Simulation summary

Calculations on Fr3CuAg2Bi2 (space group C2/m, monoclinic) with DFT-r2SCAN yield a formation energy per atom of -0.24 eV/atom. With DFT-HSE06, we obtain for La2PdAl (space group P4/mmm, tetragonal) (remark: doubtful: it includes the strain energy of another functional's geometry) a formation energy per atom of -0.57 eV/atom. With DFT-r2SCAN, we obtain for Zn2Si2P3Bi (space group C2) a formation energy per atom of -0.18 eV/atom. Calculations on Na2YBiTe4 (space group P2/m) with DFT-PBEsol yield a formation energy per atom of -0.91 eV/atom. Calculations on FeB2 (space group P6/mmm, hexagonal) with DFT-r2SCAN (remark: doubtful: it includes the strain energy of another functional's geometry) yield a formation energy per atom of 0.12 eV/atom. In the lab, CuTlS2 (phase not stated) shows a formation enthalpy of -93.6 kJ/mol (298 K, EMF). With DFT-PBEsol, we obtain for CuTlS2 (space group P-4m2) a formation energy per atom of -0.25 eV/atom. With LAK, we obtain for Ta3W2Al6 (space group Cmmm, orthorhombic) (remark: doubtful: it includes the strain energy of another functional's geometry) a formation energy per atom of -0.14 eV/atom. Calculations on K2PdHg2Cl8 (space group C2/m, monoclinic) with PET-OMat-S (machine-learned potential) (remark: doubtful: it includes the strain energy of another functional's geometry) yield a formation energy per atom of -1.17 eV/atom.